DFT results

Within HSE06 with spin-orbit coupling where it matters, at 300 K, CdAsP in Pna2_1 is found to have a HSE06 hole DOS mass of 2.82 m_0.
Within HSE06 with spin-orbit coupling where it matters, at 300 K, BaAg2SnS4 in I222 is found to have a HSE06 hole DOS mass of 0.50 m_0.
Within HSE06 with spin-orbit coupling where it matters, at 300 K, ScInS2 in P6_3/mmc is found to have a HSE06 hole DOS mass of 0.39 m_0.
AgIn3As2Te2 in P-4m2 was studied in HSE06 with spin-orbit coupling where it matters, at 300 K, where its HSE06 hole DOS mass equals 0.28 m_0.
Y2Te5O13 in P-1 was studied in HSE06 with spin-orbit coupling where it matters, at 300 K, where its HSE06 hole DOS mass equals 4.56 m_0.
Within HSE06 with spin-orbit coupling where it matters, at 300 K, AgCdAlTe3 in C222_1 (carriers: holes) is found to have a HSE06 hole DOS mass of 0.54 m_0.
Within HSE06 with spin-orbit coupling where it matters, at 300 K, Ga4SnSb2Te in I-42m is found to have a HSE06 hole DOS mass of 0.47 m_0.
Tl4PbTe3 in I4/mcm was studied in HSE06 with spin-orbit coupling where it matters, at 300 K, where its HSE06 hole DOS mass equals 0.62 m_0.
zinc-blende MgSe was studied in HSE06 with spin-orbit coupling where it matters, at 300 K, where its HSE06 hole DOS mass equals 2.20 m_0.
Ba3(BO3)As in P6_3/mmc (carriers: holes) was studied in HSE06 with spin-orbit coupling where it matters, at 300 K, where its HSE06 hole DOS mass equals 3.56 m_0.
Within HSE06 with spin-orbit coupling where it matters, at 300 K, ordered AlSb0.5As0.5 in P-4m2 is found to have a HSE06 hole DOS mass of 0.33 m_0.
Within HSE06 with spin-orbit coupling where it matters, at 300 K, AgCuCdSiTe4 in I-4 is found to have a HSE06 hole DOS mass of 0.56 m_0.
Ag2HgSiSe4 in I-42m was studied in HSE06 with spin-orbit coupling where it matters, at 300 K, where its HSE06 hole DOS mass equals 2.21 m_0.
Ge5Te6 in P-31c (carriers: holes) was studied in HSE06 with spin-orbit coupling where it matters, at 300 K, where its HSE06 hole DOS mass equals 0.93 m_0.
Within HSE06 with spin-orbit coupling where it matters, at 300 K, GaAl2As3 in Cc is found to have a HSE06 hole DOS mass of 0.68 m_0.
Ag3AsS4 in Pmn2_1 was studied in HSE06 with spin-orbit coupling where it matters, at 300 K, where its HSE06 hole DOS mass equals 3.20 m_0.
Within HSE06 with spin-orbit coupling where it matters, at 300 K, AgIn3As2Se2 in P-4m2 is found to have a HSE06 hole DOS mass of 0.45 m_0.
Pb2P2Se6 in P2_1/c was studied in HSE06 with spin-orbit coupling where it matters, at 300 K, where its HSE06 hole DOS mass equals 5.24 m_0.
Within HSE06 with spin-orbit coupling where it matters, at 300 K, Ag2SiP2 in I-42d is found to have a HSE06 hole DOS mass of 0.28 m_0.
Within HSE06 with spin-orbit coupling where it matters, at 300 K, AgIn2SbTe2 in I-4m2 is found to have a HSE06 hole DOS mass of 0.31 m_0.
Ga4GeSb2Te in I-42m was studied in HSE06 with spin-orbit coupling where it matters, at 300 K, where its HSE06 hole DOS mass equals 0.28 m_0.
Ag2BeSnS4 in I-42m was studied in HSE06 with spin-orbit coupling where it matters, at 300 K, where its HSE06 hole DOS mass equals 1.62 m_0.
Ba2ZnSb2 in Ibam was studied in HSE06 with spin-orbit coupling where it matters, at 300 K, where its HSE06 hole DOS mass equals 0.65 m_0.
Ag2ZnGeTe4 in I-4 was studied in HSE06 with spin-orbit coupling where it matters, at 300 K, where its HSE06 hole DOS mass equals 0.31 m_0.